Task: estimate the r²SCAN result for an O atom (neighbours Ga at 1.91 Å (which has 4 O), In at 2.14 Å (5 O), Zn at 2.20 Å (3 O), In at 2.21 Å (4 O); 2.54 Å from the defect) at an O vacancy holding one H (charge +1; as H on metal; the missing O was bonded to 1 In, 1 Ga and 2 Zn; nearest metals Zn at 1.7 Å, Zn at 1.9 Å, Ga at 2.2 Å, In at 2.5 Å and Zn at 3.1 Å) in amorphous InGaZnO4 of low density (4.75 g/cm³) (remark: such values missed their lab check; a learned potential made the glass).
Answer: quadrupole coupling C_Q of ¹⁷O 2.10 MHz and field-gradient asymmetry η 0.66